DFT results

melt-quenched amorphous InGaZnO4 (quench rate 270 K/ps), Zn atom (neighbours O at 1.99, 2.00 and 2.17 Å; H at 1.73 Å; nearest metal Zn at 2.72 Å; 1.73 Å from the defect) at an O vacancy holding one H (charge -1; as H on metal; the missing O was bonded to 2 In and 2 Zn; nearest metals Zn at 1.8 Å, In at 2.1 Å, Zn at 2.1 Å, In at 2.4 Å and Ga at 3.3 Å) / r2SCAN (remark: such values missed their lab check; a learned potential made the glass; it may ionize in a larger cell; metals trap two of the electrons, and in HSE06 such forms are almost never as stable as charge +1) / quadrupole coupling C_Q of ⁶⁷Zn: 17.5 MHz / field-gradient asymmetry η: 0.67